First-principles data

Q: What does PBEsol ΔSCF on r²SCAN+rVV10 geometries give for a surface O atom (bonded to 2 Si, and to Hf of the adsorbate; 1.4 Å below the adsorbate-free surface's top heavy atom; one of 2 alike) beside intact adsorbed HfF4 on amorphous SiO2 with 4.1 Si-CH3 per nm² (coverage 0.69 per nm²) (remark: its lab check passed, but had no case like this; one small patch, and a learned potential made the glass)?
A: The oxygen 1s ionisation energy referred to the adsorbate-free surface's vacuum level after calibration against a single measured line is 537.59 eV and the binding energy offset of the oxygen 1s photoemission peak from the substrate's own peak is 0.28 eV.

Task: estimate the PBEsol ΔSCF on r²SCAN+rVV10 geometries result for a surface O atom (bonded to 3 Hf, and to Hf of the adsorbate; 1.0 Å below the adsorbate-free surface's top heavy atom) beside the adsorbed product of the step O-H* + O-Hf(NEtMe)3* → (O)2Hf(NEtMe)2* + HNEtMe (earlier: Hf(NEtMe)4 binds at O-H and loses NEtMe as HNEtMe) on hydroxylated monoclinic HfO$_2$($\bar{1}$11) surface (2.3 terminal OH/nm², 2.3 bridging OH/nm²) (adsorption density 0.76 nm⁻²) (remark: its lab check passed, but had no case like this; the product may have lower forms).
Answer: oxygen 1s ionisation energy referred to the adsorbate-free surface's vacuum level after calibration against a single measured line 535.38 eV and binding energy offset of the oxygen 1s photoemission peak from the substrate's own peak 0.03 eV

Task: estimate the r²SCAN ΔSCF on r²SCAN+rVV10 geometries result for a surface O atom (bonded to H and Al, and to Al of the adsorbate; 0.5 Å below the adsorbate-free surface's top heavy atom) beside intact adsorbed AlEt3 on non-crystalline Al$_2$O$_3$ carrying 7.2 OH per nm² of surface (adsorption density 0.90 nm⁻²) (remark: its lab check passed, but had no case like this; one small patch, and a learned potential made the glass; the surface is metastable, as it has a lower form).
Answer: oxygen 1s ionisation energy referred to the adsorbate-free surface's vacuum level after calibration against a single measured line 537.37 eV, binding energy offset of the oxygen 1s photoemission peak from the substrate's own peak 1.34 eV, initial-state term of ΔE$_B$(O 1s) relative to the substrate line 0.65 eV and final-state contribution to the O 1s core-level shift relative to the substrate peak 0.69 eV